- NiSi2 (space group Fm-3m), interstitial H, another low site, H next to 1 Ni and 2 Si, 1.39 Å from the nearest ideal Si site: r²SCAN+rVV10 on rescaled r²SCAN geometries (remark: not checked against measurements) relative energy (above r2SCAN's most stable site, which has H next to 8 Si and 6 Ni; without zero-point energy) 0.22 eV
- TiSi2 (space group Cmcm), interstitial P, another low site, P takes a site of Si and pushes that atom out, P next to 3 Si and 4 Ti, host Si displaced off the lattice sites, 0.38 Å from the nearest ideal Si site: DFT-r2SCAN (remark: not checked against measurements; the lowest interstitial has a host atom off its site, which may take a high barrier to reach) relative energy (above r2SCAN's most stable site, which has P next to 2 Si and 6 Ti, host Si displaced off the lattice sites; without zero-point energy) 0.06 eV
- NbC (space group Fm-3m), Cl at an interstitial site, another low site, Cl takes a site of C and pushes that atom out, Cl next to 6 Nb and 13 C, host C displaced off the lattice sites, 0.10 Å from the nearest ideal C site: r²SCAN+rVV10 on rescaled r²SCAN geometries (remark: not checked against measurements; the small cell strains the interstitial, raising its energy) relative energy (above r2SCAN's most stable site, which has Cl next to 6 Nb and 6 C, host C displaced off the lattice sites; without zero-point energy) 0.03 eV
- W2C (space group P-31m), N at an interstitial site, another low site, N next to 6 W and 1 C, host C displaced off the lattice sites, 2.02 Å from the nearest ideal W site: RPBE on rescaled r²SCAN geometries (remark: not checked against measurements; the lowest interstitial has a host atom off its site, which may take a high barrier to reach) relative energy (above r2SCAN's most stable site, which has N next to 6 W, host C displaced off the lattice sites; without zero-point energy) 0.03 eV